r2SCAN meta-GGA predicts that LiZnAs (P4/nmm) has a magnetic moment of 0.00 μ_B/atom.

r2SCAN meta-GGA gives GaRhF₆ (P4̄2₁m, No. 113) a mass per unit volume of 5.00 g/cc, an energy relative to competing phases of 34 meV per atom and an energy of cohesion of 4.02 eV/atom.

r2SCAN meta-GGA predicts that CsNa₂Sc₂TiSe₆ (P3̄m1, No. 164) (remark: the magnetic order is undecided) has a site magnetic moment (max.) of 0.88 Bohr magnetons, a Js of 0.04 T, an absolute DOS spin polarization at EF of 100 % and an energy of the lowest non-ferromagnetic order relative to the ferromagnetic state of 0.0 meV per magnetic atom.

r2SCAN+rVV10 gives In2SiS5 (P-1) an average volume per atom of 23.3 Å³/atom.

r2SCAN meta-GGA predicts that CaNiC (P2₁/m, No. 11) (NM calculation) has an average volume per atom of 14.8 Å³/atom.

r2SCAN+rVV10 predicts that PdAs2S4 (P21/c) has a calculated band-gap energy of 0.45 eV.

r2SCAN meta-GGA predicts that CuZn₂O₃ (C2/c, No. 15) has a calculated band-gap energy of 1.02 eV.

r2SCAN meta-GGA gives AlRuO₃ (C2/m, No. 12) a mass per unit volume of 5.55 g/cc, an energy relative to competing phases of 168 meV per atom and an energy of cohesion of 5.71 eV/atom.